DFT results

crystal  space group  system  method  distance between Ir and its nearest neighbor O in the +1 charge state [Å]  Ir off-site displacement, q = +1 [Å]  distance between Ir and its nearest neighbor O in the -1 charge state [Å]  Ir off-site displacement, q = -1 [Å]
cubic SrTiO3  Pm-3m  Ir on Sr's site  DFT-r2SCAN  1.94  1.05  2.05  1.63